## wurtzite GaN, P on the N site next to Fe on the Ga site
DFT-HSE06 results
binding energy (positive if they attract) (Fe_Ga(0) + P_N(+1) → Fe_Ga–P_N(+1)): 0.89 eV
binding energy (positive if they attract) (Fe_Ga(0) + P_N(0) → Fe_Ga–P_N(0)): 0.13 eV
binding energy (positive if they attract) (Fe_Ga(-1) + P_N(0) → Fe_Ga–P_N(-1)): 0.27 eV